crystal; case; functional; Wiberg bond order (WBO) of the germanium–silicon bond to the leaving group; intrinsic atomic orbital partial charge on the central germanium atom [e]; leaving-silicon IAO charge [e]; WBI of the forming Ge–O bond
the first transition state in the aqueous cleavage of the Ge-Si bond of Ge(SiH3)(OH)2-SiH3 (a cluster model of SiGe) by OH⁻; "4 further explicit waters, etchant at 1 mol/L, associative path; at this point: Ge-O forms and H transfer"; ωB97M-V/SMD//B3LYP-D4; 0.94; 0.86; 0.40; 0.10